Calculated properties

Q: What does r2SCAN give for the (110) Heusler SnNbNi₂ surface (non-spin-polarized)?
A: The surface energy is 1.45 J/m2.

Task: estimate the r2SCAN result for the (011) Mo₅GdO₈ surface [P2₁/c].
Answer: work function 2.95 eV

Q: What does r2SCAN give for AlFe₃Zr₂ [P6₃/mmc]?
A: The elongation of the equilibrium shape is 1.01, the flatness of the equilibrium shape is 1, the share of the equilibrium shape on its main form of face is 30 %, the mean surface energy of the equilibrium shape is 2.25 J/m², the formation energy of a 5 nm particle is -0.046 eV per atom and the sphericity of the equilibrium shape is 0.98.

Task: estimate the RPBE result for the (0001) NbSnS₂ surface [P6₃/mmc].
Answer: adsorption energy of OH by RPBE 0.29 eV

Task: estimate the r2SCAN+rVV10 result for Zr3Cu4Ge6 [I4/mmm].
Answer: bulk modulus 133 GPa

Q: What does r2SCAN give for HgCuSe₂ [I4̄2d]?
A: The bulk modulus is 62 GPa.

Q: What does r2SCAN+rVV10 give for AlGaInSb₃ [Imm2]?
A: The calculated band gap is 0.63 eV.

Task: estimate the r2SCAN+rVV10 result for AgInSeS [I212121].
Answer: volume 25.8 Å³/atom